{"compound": "Au₃C₆KNa₂", "space_group": "C2/m, no. 12", "method": "GGA-PBEsol", "polycrystalline longitudinal elastic wave velocity v_l [km s⁻¹]": 3.784, "aggregate shear-wave velocity V_S [km s⁻¹]": 2.051, "Debye temperature (elastic) [K]": 251.6}